Calculated properties

| Formula | System | Method | Remark | 2D density of N(film)···Zr(electrode) close contacts [per nm²] | Shortest N(film)–Zr(electrode) distance [Å] | ⟨d⟩ of N(film)–Zr(electrode) contacts [Å] | 2D density of Al(film)···Zr(electrode) close contacts [per nm²] | Shortest Al(film)–Zr(electrode) distance [Å] | ⟨d⟩ of Al(film)–Zr(electrode) contacts [Å] |
|---|---|---|---|---|---|---|---|---|---|
| wurtzite Al₀.₇₅Y₀.₂₅N(0001) capacitor with Zr-terminated ZrB₂(0001) electrodes under short-circuit boundary conditions | 8 cation planes thick, ordered alloy with zigzag chains of the rarer cation, AlB2-type ZrB2 strained to fit the film, abrupt single-domain model, at the interface that the polarization points toward | r2SCAN+rVV10 | not checked against measurements; the electrode is strained by up to 5.6% | 2.7 | 2.50 | 2.50 | 24.2 | 3.01 | 3.11 |